DFT results

VGa2Al8 (P-1), Tl substituting for Ga, 1 in 6 by hybrid DFT (HSE06) -> density of states within about 0.4 eV of the Fermi level 0.315 states/eV per atom
WMoRh2Co4 (Amm2), neutral W vacancy, 32-atom cell by DFT-PBEsol -> density of states within about 0.4 eV of the Fermi level 1.064 states/eV per atom, spin polarisation near the Fermi level -2.58 %, net spin moment of the cell 0.935 μB, largest spin moment on one atom 0.604 μB
BiPd8Sr4Sb3 (Fmm2) by DFT-PBEsol -> density of states within about 0.4 eV of the Fermi level 0.458 states/eV per atom, energy of mixing from SrPd2Bi and SrPd2Sb in the Pmmn structure 0.029 meV/atom
BaSn2Ge (I-42m) by PBEsol+D3(BJ) -> density of states within about 0.4 eV of the Fermi level 0.492 states/eV per atom
Rh5NbSi (P4/mmm), neutral Si vacancy (V_Si), calculated in a cell of 28 atoms by WC -> density of states within about 0.4 eV of the Fermi level 0.906 states/eV per atom
InCa5 (P4/mmm), Mg substituting for In (Mg_In), 1/4 substitution by hybrid DFT (HSE06) -> density of states within about 0.4 eV of the Fermi level 0.733 states/eV per atom
Ta2NbMo3 (P4/mmm), neutral Mo-on-Nb antisite, 24-atom cell by DFT (r2SCAN) -> density of states within about 0.4 eV of the Fermi level 0.668 states/eV per atom
B27-TiB, Br substituting for B (Br_B), 1/16 substitution by r2SCAN+SOC -> density of states within about 0.4 eV of the Fermi level 0.457 states/eV per atom
Ru2AgCu3 (Pm) by DFT (r2SCAN) -> density of states within about 0.4 eV of the Fermi level 1.013 states/eV per atom
Np2Se5 (P42/nmc), Sb substituting for Se (Sb_Se) (4-fold site), 5% Sb doping by DFT (r2SCAN) -> density of states within about 0.4 eV of the Fermi level 0.688 states/eV per atom, spin polarisation near the Fermi level 59.39 %, net spin moment of the cell 27.6 μB, largest spin moment on one atom 3.501 μB
Sc3SeS2 (Immm), neutral Sc vacancy (V_Sc) (site 2 of 2), calculated in a cell of 30 atoms by r2SCAN+SOC -> density of states within about 0.4 eV of the Fermi level 0.467 states/eV per atom
Zn2EuSiGe (Cmcm) by hybrid DFT (HSE06) -> density of states within about 0.4 eV of the Fermi level 0.218 states/eV per atom, spin polarisation near the Fermi level 20.21 %, largest spin moment on one atom 6.954 μB
PtY2Si3 (P6/mmm), Hf substituting for Y (Hf_Y) (next to 12 Si), 1/8 substitution by BEEF-vdW -> density of states within about 0.4 eV of the Fermi level 0.333 states/eV per atom
Al3GaPt4Sr2 (C222), K substituting for Sr (K_Sr), 1/6 substitution by DFT (r2SCAN) -> density of states within about 0.4 eV of the Fermi level 0.417 states/eV per atom
Al3Ru2 (I4/mmm), Bi substituting for Ru (Bi_Ru), 1/10 substitution by WC (remark: doubtful: the average over energy may be far from the value at the Fermi level itself, and can even change the other way) -> density of states within about 0.4 eV of the Fermi level 0.304 states/eV per atom
RhCoCu2Al6 (P3m1) by WC -> density of states within about 0.4 eV of the Fermi level 0.344 states/eV per atom